{"compound": "Al2Ge2Te5", "space_group": "P-3m1, no. 164", "method": "PET-MAD-S 1.6 (machine-learned potential)", "remark": "doubtful: it includes the strain energy of another functional's geometry", "formation energy per atom [eV per atom]": -0.27}
{"compound": "Nb6BiSb", "space_group": "Pm-3", "system": "-1.5% biaxial strain in the (001) plane, other dimensions held", "method": "PBE", "remark": "doubtful", "density of states within about 0.2 eV of the Fermi energy [states/eV per atom]": 0.436}
{"compound": "intermetallic ScTaPd6", "space_group": "P4/mmm, no. 123", "system": "under uniaxial strain of +1.5% in the [110] direction", "method": "PBEsol", "average volume per atom [Å³ per atom]": 15.2}
{"compound": "hafnium nickel silicide HfNiSi2", "space_group": "Pmn21, no. 31", "system": "(001) biaxial strain, ε = +1%", "method": "PBE", "computed band gap Eg [eV]": 0.00}
{"compound": "Mg2Zn2S3Se", "space_group": "P3m1", "system": "on the lattice of Cd2Zn2S3Se", "method": "PBEsol0", "computed band gap Eg [eV]": 3.40}
{"compound": "indium gallium nitride In2GaN3", "space_group": "P3m1, no. 156", "method": "optB88-vdW", "remark": "doubtful: the gap is so narrow that the bands may be crossed or inverted", "computed Eg^dir [eV]": 0.052}
{"compound": "ZrGe", "space_group": "Fm-3m", "method": "PBE", "B0 [GPa]": 110}
{"compound": "magnesium zinc oxide Mg3Zn2O5", "space_group": "R-3m, no. 166", "system": "external pressure of 8 GPa", "method": "LAK", "mh* (harmonic average over directions) [m_0]": 1.259}
{"compound": "bismuth niobium iodide BiNbI8", "space_group": "C2/m, no. 12", "method": "GW (G0W0 from PBE)", "computed Eg^dir [eV]": 1.011}
{"compound": "Zn2SnGeO6", "space_group": "C2/m", "system": "+2% uniaxial strain along [001]", "method": "PBEsol", "CBM effective mass [m_0]": 0.22}
{"compound": "RhCoAl2", "space_group": "C2/m", "method": "PW91", "remark": "not the ground state", "density of states within about 0.2 eV of the Fermi energy [states/eV per atom]": 0.723, "average electron speed at the Fermi level [10⁵ m/s]": 3.645, "spin polarization ratio near the Fermi energy [%]": -26.08, "maximum local spin moment [μB]": 0.881}
{"compound": "cobalt nickel silicide CoNiSi4", "space_group": "P4/mmm, no. 123", "system": "external pressure of 3 GPa", "method": "PBEsol", "lattice constant a [Å]": 3.754, "unit cell dimension c [Å]": 5.298, "density [g cm⁻³]": 5.114, "average nearest-neighbour interatomic distance [Å]": 2.289, "shortest center-to-vertex distance in the Co coordination polyhedron [Å]": 2.285, "longest Co bond length in the first coordination shell [Å]": 2.285}
{"compound": "CuGeO2", "space_group": "P4/nmm, no. 129", "system": "external pressure of 5 GPa", "method": "PBE", "lattice constant a [Å]": 3.740, "unit cell dimension c [Å]": 7.866, "density [g cm⁻³]": 5.077, "average nearest-neighbour interatomic distance [Å]": 2.023, "shortest center-to-vertex distance in the Cu coordination polyhedron [Å]": 1.949, "longest Cu bond length in the first coordination shell [Å]": 1.949}
{"compound": "MnCoPd3Ni3", "space_group": "P-4m2", "system": "-0.5% biaxial strain in the (001) plane", "method": "PBEsol", "magnetization M [Bohr magnetons per atom]": 1.05}
{"compound": "intermetallic La3Pb", "space_group": "Pm-3m, no. 221", "method": "r²SCAN+D3(BJ)", "density of states within about 0.2 eV of the Fermi energy [states/eV per atom]": 1.385}
{"compound": "HfZrNb2N4", "space_group": "Pmm2", "system": "-2% biaxial strain in the (001) plane", "method": "PBEsol", "average volume per atom [Å³ per atom]": 10.7}
{"compound": "hafnium oxide (HfO2)", "space_group": "P42/nmc, no. 137", "method": "PBE", "remark": "doubtful: it includes the strain energy of another functional's geometry", "energy difference ΔE with respect to the fluorite structure [meV/atom]": -34.02}
{"compound": "wurtzite gallium nitride", "space_group": "P63mc, no. 186", "system": "(0001) biaxial strain, ε = +3.6%", "method": "PBE", "lowest optical phonon frequency at Γ (imaginary shown as negative) [1/cm]": 137.6}
{"compound": "B20 cobalt monosilicide", "method": "SevenNet-l3i5 (machine-learned potential)", "formation energy per atom [eV per atom]": -0.63, "lab value": "formation enthalpy = -24 kcal/mol (FeSi type)"}
{"compound": "strontium zirconium cobalt germanide SrZrCo4Ge4", "space_group": "C2/m, no. 12", "system": "+2.25% biaxial (010) strain at constant perpendicular cell length", "method": "PBEsol", "density of states within about 0.2 eV of the Fermi energy [states/eV per atom]": 0.690, "average in-plane normal stress (+ tensile, − compressive) [GPa]": 6.217}
{"compound": "chromium tungsten molybdenum nitride Cr2WMoN4", "space_group": "P3m1, no. 156", "system": "P3m1 ordered phase, 4% dissimilar pairs", "method": "r²SCAN+rVV10", "remark": "doubtful: it includes the strain energy of another functional's geometry", "energy difference ΔE with respect to the P3m1 arrangement having 9% dissimilar-atom pairs [meV/atom]": 12.78}
{"compound": "PZT 50/50 (Pb2ZrTiO6)", "space_group": "P4/mmm, no. 123", "method": "r2SCAN", "average volume per atom [Å³ per atom]": 13.3}
{"compound": "intermetallic AgAuSn8", "space_group": "C222, no. 21", "system": "cell parameters taken from NiAuSn8", "method": "LDA", "average nearest-neighbour interatomic distance [Å]": 2.786, "⟨d⟩ from the Ag site to its 8 NNs [Å]": 2.805}
{"compound": "AsIn2P", "space_group": "P-4m2, no. 115", "system": "under uniaxial strain of +1.5% in the [001] direction", "method": "LDA", "average volume per atom [Å³ per atom]": 26.6}
{"compound": "iridium nickel silicide IrNiSi2", "space_group": "Pmn21, no. 31", "method": "LDA", "average volume per atom [Å³ per atom]": 13.0}
{"compound": "HZO (HfZrO4)", "space_group": "P21, no. 4", "system": "(001) biaxial strain, ε = -2.4%", "method": "PBE0@PBE", "computed band gap Eg [eV]": 6.50}
{"compound": "intermetallic TiMoIr3Co3", "space_group": "P-4m2, no. 115", "method": "PBE", "density of states within about 0.2 eV of the Fermi energy [states/eV per atom]": 0.646}
{"compound": "tin germanide SnGe3", "space_group": "P-4m2, no. 115", "method": "PBEsol", "lattice constant a [Å]": 4.168, "unit cell dimension c [Å]": 5.918, "density [g cm⁻³]": 5.437, "average nearest-neighbour interatomic distance [Å]": 2.528}
{"compound": "tungsten gallium sulfide W4GaS8", "space_group": "F-43m, no. 216", "system": "(001) biaxial strain, ε = +0.75%", "method": "vdW-DF2", "remark": "doubtful: the average over energy may be far from the value at the Fermi level itself, and can even change the other way", "density of states within about 0.4 eV of the Fermi energy [states/eV per atom]": 0.378}
{"compound": "intermetallic TaNbFe4In2", "space_group": "R-3m, no. 166", "system": "(0001) biaxial strain, ε = +1.2%", "method": "PBE", "remark": "doubtful", "density of states within about 0.2 eV of the Fermi energy [states/eV per atom]": 0.205}
{"compound": "intermetallic Au5CuSn6", "space_group": "P-3m1, no. 164", "system": "(0001) biaxial strain, ε = -0.8%", "method": "PBE+D3", "density of states within about 0.4 eV of the Fermi energy [states/eV per atom]": 0.333}
{"compound": "In", "space_group": "Im-3m", "method": "PBE", "density [g cm⁻³]": 6.888, "average nearest-neighbour interatomic distance [Å]": 3.301, "lattice constant a [Å]": 3.811, "⟨d⟩ from the In site to its 8 NNs [Å]": 3.301, "lab value": "In (face-centred tetragonal, I4/mmm): density = 7.3 g/cm³ (293.2 K)"}